pyridine adsorbed on bare 4H-SiC(11-20), coverage 0.93 per nm², intact by rev-vdW-DF2//r2SCAN+rVV10 (remark: the same calculation in r2SCAN+rVV10 missed its lab check) -> adsorption energy (negative if bound) -3.65 eV